wurtzite GaN [P63mc], Cd on Ga's site next to Mg on Ga's site, charge 0, spin 1, about Cs symmetry, nucleus: N with 2 Ga at 1.92 Å, 1 Mg at 2.06 Å and 1 Cd at 2.21 Å, with the most spin by DD-PBE0 on HSE06 geometries => isotropic ¹⁴N hyperfine coupling a 8.08 MHz, axial ¹⁴N hyperfine coupling b (A∥ = a + 2b) 13.0 MHz, quadrupole coupling eQVzz/h of ¹⁴N 4.28 MHz, net spin on the atom (in its Voronoi cell) 0.614 electrons
h-BN, Mg$_{B}$–N$_{B}$ pair, at the measured lattice, charge 0, spin 1/2, about C1 symmetry, nucleus: N with 3 N at 1.31 to 1.41 Å, part of the defect and with the most spin by r2SCAN on HSE06 geometries (remark: in a test radical the isotropic part was over 25% off the all-electron value) => isotropic ¹⁴N hyperfine coupling a 52.7 MHz, axial ¹⁴N hyperfine coupling b (A∥ = a + 2b) 29.3 MHz
wurtzite AlN [P63mc], interstitial N next to interstitial N, charge -1, spin 1/2, about C1 symmetry, nucleus: N with 4 Al at 1.82 to 1.95 Å, 2.39 Å from the atom with the most spin by DD-PBE0 on HSE06 geometries => isotropic ¹⁴N hyperfine coupling a 7.49 MHz, axial ¹⁴N hyperfine coupling b (A∥ = a + 2b) 2.97 MHz, quadrupole coupling eQVzz/h of ¹⁴N -1.10 MHz, net spin on the atom (in its Voronoi cell) 0.054 electrons
theta-Al2O3 [C2/m], N on O's site next to a vacancy of Al, charge -1, spin 1/2, on the Al site with 4 O at a mean 1.77 Å and the O site with 3 Al at a mean 1.79 Å, about C1 symmetry, nucleus: N with 1 O at 1.35 Å and 2 Al at 1.89 to 2.02 Å, part of the defect and with the most spin by DFT-HSE06 (remark: this charge is never the stable one) => isotropic ¹⁴N hyperfine coupling a 22.0 MHz, axial ¹⁴N hyperfine coupling b (A∥ = a + 2b) 31.0 MHz, quadrupole coupling eQVzz/h of ¹⁴N -5.79 MHz, field-gradient asymmetry η 0.72, net spin on the atom (in its Voronoi cell) 0.589 electrons, net s spin on the atom (in its PAW sphere) 0.015 electrons
monoclinic O$_{2}$Zr [P2$_{1}$/c], Hf$_{Zr}$–N$_{O}$ pair, charge 0, spin 1/2, on the O site with 3 Zr at a mean 2.09 Å, about C1 symmetry, nucleus: N with 1 Hf at 2.11 Å and 2 Zr at 2.12 to 2.20 Å, part of the defect and with the most spin by r2SCAN on HSE06 geometries (remark: this charge is never the stable one; in a test radical the isotropic part was over 25% off the all-electron value) => isotropic ¹⁴N hyperfine coupling a 39.8 MHz, axial ¹⁴N hyperfine coupling b (A∥ = a + 2b) 35.9 MHz
beta-N$_{4}$Si$_{3}$ [P6$_{3}$/m], point defect Ag$_{Si}$, charge -1, spin 1, about Cs symmetry, nucleus: N with 3 Si at 1.72 to 1.74 Å, 4.62 Å from the atom with the most spin by r2SCAN on HSE06 geometries (remark: in a test radical the isotropic part was over 25% off the all-electron value) => isotropic ¹⁴N hyperfine coupling a 4.32 MHz, axial ¹⁴N hyperfine coupling b (A∥ = a + 2b) 1.45 MHz
tetragonal HfO$_{4}$Si [I4$_{1}$/amd], B$_{Si}$–N$_{O}$ pair, charge -1, spin 1/2, about Cs symmetry, nucleus: N with 1 B at 1.55 Å and 2 Hf at 2.18 to 2.24 Å, part of the defect and with the most spin by DFT-HSE06 => isotropic ¹⁴N hyperfine coupling a 24.2 MHz, axial ¹⁴N hyperfine coupling b (A∥ = a + 2b) 38.8 MHz, quadrupole coupling eQVzz/h of ¹⁴N 5.89 MHz, field-gradient asymmetry η 0.32, net spin on the atom (in its Voronoi cell) 0.873 electrons, net s spin on the atom (in its PAW sphere) 0.019 electrons
cassiterite (O$_{2}$Sn), N$_{O}$–N$_{O}$ pair, charge -1, spin 1/2, about Cs symmetry, nucleus: N with 3 Sn at 2.10 to 2.11 Å, part of the defect and with the most spin by DD-PBE0 on HSE06 geometries => isotropic ¹⁴N hyperfine coupling a 30.8 MHz, axial ¹⁴N hyperfine coupling b (A∥ = a + 2b) 40.7 MHz, quadrupole coupling eQVzz/h of ¹⁴N 4.09 MHz, net spin on the atom (in its Voronoi cell) 0.916 electrons
alpha-quartz SiO2 [P3221], N on O's site next to interstitial Li, charge -1, spin 1/2, about C1 symmetry, nucleus: N with 2 Si at 1.62 to 1.63 Å and 1 Li at 1.89 Å, part of the defect, 4.43 Å from the atom with the most spin by DFT-HSE06 (remark: this charge is never the stable one) => isotropic ¹⁴N hyperfine coupling a 0.88 MHz, axial ¹⁴N hyperfine coupling b (A∥ = a + 2b) 0.09 MHz, quadrupole coupling eQVzz/h of ¹⁴N 1.29 MHz, field-gradient asymmetry η 0.25, net spin on the atom (in its Voronoi cell) 0.002 electrons, net p spin on the atom (in its PAW sphere) 0.001 electrons